Mo substituting for W (next to 4 Ta and 4 W) in Ta2W5 (space group R-3m) (1 in 20) was studied in r2SCAN meta-GGA, where its length of lattice vector a equals 4.521 Å, its unit-cell edge length c equals 19.43 Å, its ⟨d⟩ from the doped site to its 8 NNs equals 2.758 Å and its relative change in volume per atom equals -0.042 %.

Within mBEEF, a neutral B vacancy (site 1 of 2) in InAl3B2P6 (space group P3m1) (36-atom cell, from the pure elements) (remark: doubtful: it includes the strain energy of another functional's geometry) is found to have a formation energy E_f of 1.88 eV.

Within DFT (PBEsol), the orthorhombic TlCNS (010) surface (space group Pbcm) (13.3-Å-thick slab) is found to have a calculated minimum vertical band gap of 2.033 eV.

Within SevenNet-l3i5 (machine-learned potential), neutral antisite Cd on the Zn sublattice (Cd_Zn) (site 2 of 2) in rhombohedral BeCdZn2S4 (space group R3m) (32-site supercell, all Δμ = 0 relative to the elemental phases) is found to have a formation energy E_f of 0.58 eV.

A neutral N interstitial in Ag2Al5 (space group I4/mmm) (35-atom cell, Ag-rich) was studied in DFT (PBEsol), where its formation energy E_f equals -1.10 eV.

Within MACE-MPA-0+D3(BJ) (machine-learned potential), rhombohedral MgHfN2 (space group R-3m) is found to have a formation energy per atom of -1.66 eV/atom.

the trigonal HfTaCN (11-20) surface (space group P3m1) (7.7-Å-thick slab) was studied in HSE06 hybrid DFT, where its electron work function equals 3.89 eV.

Sn on the Ga site (Sn_Ga) (site 3 of 4) in triclinic Ga2PAs (space group P1) (in-plane biaxial strain of +2%, (010) orientation (pseudocubic {110}), 1-in-16 substitution) was studied in PBEsol+D3, where its calculated largest eigenvalue gap in the neighborhood of the Fermi level equals 0.658 eV and its calculated HOMO-LUMO gap equals 0.000 eV. In the lab, undoped GaP0.5As0.5 (alloy, F-43m) shows a band gap of 2.05 eV.